Computed values

With r2SCAN, we obtain for Ti3W2Rh [I4/mmm] (I4/mmm chemical order, 67% hetero-pairs) a D_calc of 11.02 g/cm^3, an average nearest-neighbour interatomic distance of 2.695 Å, a cell parameter a of 4.433 Å and a unit-cell edge length c of 18.84 Å.